DFT results

compound; symmetry; theory; volumetric mass density [g cm⁻³]; mean nearest-neighbour distance [Å]; cell parameter a [Å]; unit cell dimension b [Å]; unit-cell edge length c [Å]; β (conventional cell) [degrees]
Al₄Se₅S; Cm; hybrid DFT (HSE06); 3.561; 2.320; 6.824; 11.53; 6.821; 111.6